Computed values

* ordered Hf0.5Zr0.5O2 in P21/c: r2SCAN shear modulus 104 GPa, Young's modulus 269 GPa
* Al1 Se1 Si1 in R-3m: r2SCAN shear modulus 19 GPa, Young's modulus 46 GPa
* ZnIn2SnSb4 in I-42m: r2SCAN+rVV10 shear modulus 24 GPa, Young's modulus 63 GPa
* BaMo3O10 (barium trimolybdate) in P21/c: r2SCAN shear modulus 31 GPa, Young's modulus 77 GPa
* Co1 Fe3 Ga1 in R-3m: r2SCAN shear modulus 75 GPa, Young's modulus 197 GPa
* Cu5 Fe1 O8 in F-43m: r2SCAN+U shear modulus 62 GPa, Young's modulus 166 GPa
* CdGa4Sb4Se in Pmn21: r2SCAN+rVV10 shear modulus 29 GPa, Young's modulus 74 GPa
* Ce1 N6 Nb2 Sr2 in I4/mmm: r2SCAN shear modulus 74 GPa, Young's modulus 191 GPa
* In1 O4 Ru1 in P21/c: r2SCAN shear modulus 82 GPa, Young's modulus 218 GPa
* Bi1 Na3 O3 in I-43m: r2SCAN shear modulus 29 GPa, Young's modulus 71 GPa
* CdBeS2 in I-42d: r2SCAN+rVV10 shear modulus 35 GPa, Young's modulus 91 GPa
* Cl8 Li6 Zn1 in Fm-3m: r2SCAN shear modulus 20 GPa, Young's modulus 49 GPa